DFT results

PBEsol predicts that La<sub>4</sub>RuZn<sub>2</sub> intermetallic in C2/m, monoclinic has a D(E) averaged from about 0.2 eV below to about 0.2 eV above E<sub>F</sub> of 0.929 states/eV per atom, a G<sub>VRH</sub> of 16.54 GPa, an E<sub>Hill</sub> of 44.99 GPa, a Poisson's ratio (Voigt–Reuss–Hill average) of 0.360, a v<sub>L</sub> (polycrystal) of 3.163 km/s and a polycrystalline shear wave velocity of 1.480 km/s.

PBEsol gives nickel mercury germanide (Ni<sub>4</sub>Hg<sub>3</sub>Ge) in Fmmm, orthorhombic a mean atomic volume of 14.3 A^3/atom.